Calculated properties

compound  space group  system  method  mean outward shift of the defect site's first shell of neighbours [Å]  largest shift of a host atom [Å]
TiCoSb  R3m  neutral Co-on-Ti antisite, under -2% of biaxial strain in the (111) plane (on the ordered crystal's own axes), 24-atom cell  PBEsol  -0.012  0.033
MoSiC₂  #160  V(C)× (4-fold site), periodic cell with 28 atoms  PBE  0.022  0.566
Al₅PAs₂Sb₂  #8  Sb(Al)× (next to 3 As and 1 Sb), periodic cell with 30 atoms  PBE  0.282  0.296
Mn₂SSe  #166  V(Mn)×, periodic cell with 28 atoms  PBEsol  0.075  0.122
Al₃InSb₄  #215  V(In)×, periodic cell with 32 atoms  PBEsol  -0.481  0.481
Ga₆N₅As  #156  V(N)× (site 4 of 5), periodic cell with 36 atoms  PBEsol  -0.092  0.184
P-Ti₃AlC  -  V(C)×, periodic cell with 40 atoms  r²SCAN  -0.056  0.056
SnSi2O6  C2  neutral O vacancy (site 2 of 3), 36-atom cell  PBEsol  -0.249  0.546